Calculated properties

- Ti6Bi2P [P-62m]: r²SCAN+D3(BJ) formation enthalpy -0.6 eV per atom
- HfSn2S3Se3, Pb substituting for Sn (next to 4 S and 2 Se) in a sheet, 16.7% Pb: HSE06 electron affinity (EA) 5.7 eV
- LiCaGaN2 [P21/c], As substituting for N (site 2 of 2), 1 in 16: HSE06 ΔE_sub 1.9 eV
- Hf₂S₅TaTe [P3m1, #156]: rVV10 density of states within about 0.4 eV of the Fermi energy 0.365 states/eV per atom
- Se₃V₂(010) slab [Cm, #8], thickness t = 10.3 Å: PBEsol surface formation energy 0.4 J m-2
- CaZnPH [R-3m], (11-20) surface, 8.0 Å film: HSE06 electron affinity (EA) 2.4 eV
- O₂Sn(001) slab [Pnma, #62], thickness t = 5.6 Å: r²SCAN+D3(BJ) surface formation energy 1.0 J m-2
- CsCrP2S7 [C2]: r2SCAN maximum site-projected spin moment 2.846 μB
- Cu₄Pd₇Ti(10-10) slab [P-3m1, #164], thickness t = 7.4 Å: r2SCAN E_vac − E_F 4.9 eV
- MgSc₂Si₂ [P4/mbm, #127], substitutional niobium impurity at the scandium site, 1 of 12 replaced: mBEEF (remark: doubtful: it includes the strain energy of another functional's geometry) ΔE_sub 1.1 eV
- Al4PAsSb2 [Amm2]: r²SCAN+rVV10 hole effective mass (harmonic mean over directions) 0.239 m₀
- Ba₂Ca₇Se₃Te₆ [Cm, #8]: rev-vdW-DF2 (remark: doubtful) conduction-band effective mass 0.33 m₀
- Ag₂Al₄MoNb [Pmm2, #25], neutral molybdenum-on-aluminum antisite (site 4 of 4), 32-atom host supercell, chemical potentials taken from the elemental phases: mBEEF (remark: doubtful: it includes the strain energy of another functional's geometry) E_form 0.4 eV
- NNi₂Si₂Sr [I4/mmm, #139]: PET-OMat-S (machine-learned potential) Voigt–Reuss–Hill shear modulus 55.17 GPa, Young's modulus E in the Hill approximation 144.0 GPa, second-order elastic constant C11 175.2 GPa, second-order elastic constant C12 70.91 GPa, second-order elastic constant C13 92.73 GPa, second-order elastic constant C33 285.1 GPa
- C₃N₂Ti₈(110) slab [C2/m, #12], thickness t = 15.4 Å: r2SCAN mean NN distance 2.060 Å, vertical distance between the film's topmost and bottommost nuclei 13.91 Å, minimum distance between any two atoms 1.960 Å
- ZnTiO3 [P-1], (110) surface, 11.7 Å film: HSE06 calculated band gap E_g 4.7 eV [experiment: bulk ZnTiO3 (R-3): band gap = 3.06 eV]